Calculated properties

(2×1) reconstruction of clean Si(001), band of the Ge-H stretch of GeH bonded to three Si (one mode per cell) at the reacting site after the step PH3(g) → PH2* + H* (at the two atoms of one dimer (bare Si and bare Ge)), slab model with a cell area of 2.4 nm²
functional: rev-vdW-DF2
remark: not checked against measurements; the product may have lower forms
infrared intensity (per cell, field normal to the surface): 19 km/mol